{"formula": "SrAg₄", "sg": "I4/mmm, No. 139", "xc": "DFT-PBEsol", "heat of formation [eV/atom]": -0.10}